{"formula": "manganese diffusion along the CSL heterointerface of Rh(111) and Al-terminated α-phase Al2O3(0001)", "case": "matched at 3:1 surface cells, rotated by 30°, Al2O3 strained by -2.2% and -2.2%", "xc": "RPBE", "remark": "the same calculation in r2SCAN missed its lab check; an idealized interface; the cell's two interfaces act on each other across the thin layer", "substitutional Mn energy relative to the most stable Mn site there [eV]": 0.00, "energy difference between the substitutional Mn–vacancy pair on Rh sites and the most stable state of Mn there [eV]": 0.91, "interstitial or interstitialcy Mn defect energy, with the most stable Mn state there as zero [eV]": 1.03}